First-principles data

1. Ru(cod)(CO)2 adsorbed on Ru(0001), cod: 1,5-cyclooctadiene: rev-vdW-DF2 net Bader charge of the adsorbate -0.81 e, Δφ on adsorption at 1.59 nm² per adsorbate -0.71 eV, maximum harmonic vibrational wavenumber of the adsorbate 3069 cm^-1